Calculated properties

Compound  System  Theory  Remark  Fermi contact hyperfine constant of ⁷⁵As [MHz]  ⁷⁵As anisotropic hyperfine constant b (A∥ = a + 2b) [MHz]
cubic gallium arsenide  substitutional Pd on the Ga site, charge -1, spin 1, about C3v symmetry, nucleus: As with 4 Ga at 2.45 to 2.47 Å, 6.18 Å from the atom with the most spin, mean of 6 alike  hybrid DFT (HSE06)  the ground state is unsure; sensitive to the k-mesh; the isotropic part lacks core polarization; in a test radical the isotropic part was over 25% off the all-electron value  20.6  5.83